First-principles data

compound & space group & case & theory & result \\
\hline
Hg2Mg3ZnSe6 & P1 & - & MACE-MPA-0 (machine-learned potential) & K0 44 GPa \\
TiSiO4 (titanium orthosilicate) & P21 & (0 0 1) facet, 4.8 Å thin film & RPBE & ionization potential (IP) 5.81 eV \\
(1 0 1) LaRu2P2 surface & I4/mmm & 3.8 Å thin film & r²SCAN & average DOS within approximately ±0.2 eV of the Fermi level 1.141 states/eV per atom \\
(0001) VAlBi surface & P3112 & 4.8 Å thin film & GGA-PBE & average nearest-neighbor distance 2.562 Å; film thickness (nucleus to nucleus) 3.556 Å; minimum nearest-neighbour distance 2.253 Å \\